DFT results

crystal, case, functional, remark, result
H2 adsorbed on Al-terminated RuAl(100) precovered with 1.9 tmm per nm², "1.07 nm² cell, tmm: trimethylenemethane", RPBE//rev-vdW-DF2, the same calculation in rev-vdW-DF2 missed its lab check on clean surfaces, energy of adsorption (negative = exothermic) 0.02 eV; change in adsorption energy relative to the clean surface (positive = weaker binding) 0.01 eV
"SiHCl₃ on Si₀.₅Ge₀.₅(100)-(2×1):H, one H on every dimer atom", "molecular adsorption, coverage 0.82 nm⁻²", RPBE-D3//r2SCAN+rVV10, not checked against measurements; one random arrangement of the alloy, "adsorption energy, defined as E(adsorbate/surface) − E(surface) − E(free adsorbate) -0.32 eV"
NH adsorbate on a hydroxylated α-Al₂O₃(0001) surface with a bridging OH coverage of 15.3 per nm², "molecular adsorption, coverage 0.73 nm⁻²", RPBE-D3//r2SCAN+rVV10, "not checked against measurements; at best metastable, as a reacted form is lower in r2SCAN+rVV10", "adsorption energy, defined as E(adsorbate/surface) − E(surface) − E(free adsorbate) -0.56 eV"
"acetic acid adsorbed on amorphous Si2N2O with 1.7 NH2, 3.4 OH and 3.4 NH per nm²", "molecular adsorption, coverage 0.85 nm⁻²", ωB97M-V//r2SCAN+rVV10, "not checked against measurements; one small patch, and a learned potential made the glass; the surface is metastable, as it has a lower form", "adsorption energy, defined as E(adsorbate/surface) − E(surface) − E(free adsorbate) -0.97 eV"
"BF3 adsorbed on Ru(0001), with a quarter layer of O in hcp hollows (2×2)", "coverage 0.99 per nm², intact", rev-vdW-DF2, not checked against measurements, "adsorption energy, defined as E(adsorbate/surface) − E(surface) − E(free adsorbate) -0.47 eV"
MoH2Cp2 adsorbed on Mo/N-terminated β-Mo2N(001), -, r2SCAN+rVV10//rev-vdW-DF2, the same calculation in rev-vdW-DF2 missed its lab check, energy of adsorption (negative = exothermic) -4.25 eV; formation energy E_f with respect to solid molybdenum and gaseous CH₄ and H₂ 8.93 eV
pyrrole adsorbed on β-Si3N4(0001) with 6.0 F and 6.0 NH per nm², "molecular adsorption, coverage 0.67 nm⁻²", r2SCAN+rVV10, not checked against measurements, "adsorption energy, defined as E(adsorbate/surface) − E(surface) − E(free adsorbate) -0.46 eV"
"HF adsorbed on zinc-blende ZnS(110), with one H2S for each top Zn, a third of them split into SH and H", "molecular adsorption, coverage 0.82 nm⁻²", HSE06-D3//r2SCAN+rVV10, "not checked against measurements; the surface is metastable, as it has a lower form", "adsorption energy, defined as E(adsorbate/surface) − E(surface) − E(free adsorbate) -0.52 eV"